| Formula | System | Functional | Effective CN of N | Average length of bonds to N [Å] |
|---|---|---|---|---|
| layered hexagonal (held flat) GaN with Ca on 8.33% of the cation sites and Zr on 8.33% of the cation sites | clamped to the wurtzite phase's (0001) plane at 0% biaxial strain, one quasi-random Ga40Ca4Zr4N48 cell | r2SCAN+rVV10 | 3.0 | 1.887 |
| GaN with dual cation substitution by Mg (16.7%) and Ti (16.7%) in the layered-hexagonal (h-BN-type) phase, layers held planar | wz (0001) in-plane lattice, ε∥ = +2%, 1 SQS, Ga₃₂Mg₈Ti₈N₄₈ | r2SCAN+rVV10 | 3.6 | 1.930 |
| AlN with dual cation substitution by Be (16.7%) and Zr (16.7%) in the layered-hexagonal (h-BN-type) phase, layers held planar | 0 GPa, Al₃₂Be₈Zr₈N₄₈ quasirandom supercell, single configuration | r2SCAN+rVV10 | 4.0 | 1.937 |